Task: estimate the r2SCAN+rVV10 result for a bilayer of α-In2Se3-type In2S3 (fourfold side up) on α-In2Se3-type In2S3 (fourfold side down) with its upper layer shifted 1/6 of the cell's long diagonal from AbBcA AbCcA stacking (sites lettered from the bottom, anions in capitals, AbBcA BcAaB is at 1/3) (remark: not checked against measurements).
Answer: energy relative to AbBcA BcAaB stacking 54.57 meV per unit cell and vertical distance between the nearest atomic planes of adjacent layers 3.323 Å